Mn3NiCu2O8 (#212), (100) face, slab: large
functional: r2SCAN
adsorption energy E_ads of H at the r2SCAN level: -0.93 eV
r2SCAN-calculated adsorption energy E_ads for CH3: 0.72 eV
E_ads(H) − E_ads(CH3) (r²SCAN): -1.65 eV